DFT results

Within DFT (PBEsol), the polar Pca2₁ phase of ZrO2 with 6.25 cat.% Ti ((001) thin film under 0% biaxial strain, one quasirandom Zr30Ti2O64 supercell) (remark: not checked against measurements) is found to have a mean static permittivity (at fixed strain) of 29.2, a static permittivity normal to the film (at fixed strain) of 31.0, a mean optical permittivity of 5.64, a static permittivity along the long axis a (at fixed strain) of 24.4, a static permittivity along b (at fixed strain) of 32.3 and a static permittivity along the polar axis c (at fixed strain) of 31.0.